Computed values

According to r2SCAN+rVV10, CaLa₂Te₄ (space group Cmcm, orthorhombic) has a mean Ca Bader volume of 16.3 Å3, a mean La Bader volume of 23.6 Å3 and a mean Te Bader volume of 48.7 Å3. At the r²SCAN level, Ca₆N₃HCl₂ (space group P-3m1, trigonal) shows a volume of 18 Å³ per atom. At the r²SCAN level, Ca4Ga2Sn5 (space group P2/m) shows a reflectance at a wavelength of 450 nm of 51 %, a reflectance at a wavelength of 550 nm of 54 %, a reflectance at a wavelength of 633 nm of 52 % and a reflectance at a wavelength of 650 nm of 51 %. At the r2SCAN shifted to the HSE06 gap level, AgGaSiS₄ (space group I-4, tetragonal) shows a refractive index for 589 nm light polarised normal to the c axis of 2.44 and an index of refraction along c at a wavelength of 589 nm of 2.39.